Task: estimate the PBEsol+DMFT result for rhombohedral Ni3S2.
Answer: highest long-lived on-site d-electron moment in the paramagnetic (PM) phase 0.088 Bohr magnetons, largest instantaneous d-shell moment m_inst 1.035 Bohr magnetons and quasiparticle mass enhancement 1/Z 1.492

Q: What does DFT-PBEsol give for Zn3Be3Se5Te in P3m1?
A: The volume per atom is 20.4 Å3/atom.

Q: What does BEEF-vdW give for SiGe in Fmmm (at 2 GPa)?
A: The volume per atom is 22.7 Å3/atom.

Q: What does DFT-r2SCAN give for HgNa2Se2 in I4/mmm?
A: The formation energy from the elements is -0.88 eV/atom.

Task: estimate the DD-r²SCANH+SOC result for TiGeO4 in I41/a (on the lattice of HfGeO4).
Answer: calculated band gap 3.95 eV

Q: What does optB88-vdW give for AgSc3Mg2 in P4/mmm?
A: The formation energy from the elements is -0.13 eV/atom.

Q: What does DFT-PBEsol give for Cd3MgS2Se2 in R3m (at the lattice parameters of MgPb3S2Se2)?
A: The minimum optical phonon frequency ω_min at the Γ point (imaginary modes negative) is -60.47 cm-1.

Task: estimate the DFT-PBEsol result for HfF4 in Fdd2.
Answer: minimum optical phonon frequency ω_min at the Γ point (imaginary modes negative) 76.50 cm-1, ε_∞ (isotropic average) 2.272 and static refractive index n(0) averaged over directions 1.507

Task: estimate the MACE-MPA-0 (machine-learned potential) result for AlHf4C2As in P-6m2 (remark: without LO-TO splitting).
Answer: highest-frequency Γ mode without LO–TO splitting 437 cm-1

Q: What does PET-OMat-S (machine-learned potential) give for Cu2AgTa in P4/mmm?
A: The formation energy from the elements is 0.11 eV/atom.

Task: estimate the BEEF-vdW result for ZnLiPd6Pt4 in I4/mmm.
Answer: density of states N(E) averaged over approximately E_F ± 0.4 eV 1.224 states/eV per atom

Q: What does SevenNet-l3i5 (machine-learned potential) give for Ag2CaSnSe4 in I-42m?
A: The shear modulus (VRH average) is 6.03 GPa, the polycrystalline Young's modulus (Hill) is 17.12 GPa, the C11 is 48.75 GPa, the C12 is 42.38 GPa, the C13 is 34.05 GPa and the C33 is 31.83 GPa.

Task: estimate the DFT-r2SCAN result for Al2Zr in P6/mmm (uniaxial [1-100] strain of -4.5%).
Answer: volume per atom 17.6 Å3/atom

Q: What does DFT-r2SCAN give for GaAlS2Se in Cm (-2.4% uniaxial strain along [010])?
A: The calculated direct band gap is 2.556 eV.

Q: What does PBEsol+D3 give for Mg4O3F2 in C2/m?
A: The formation energy from the elements is -3.19 eV/atom.

Q: What does BEEF-vdW give for Sn3Zr2S4Se6 in P3m1?
A: The volume per atom is 27.5 Å3/atom.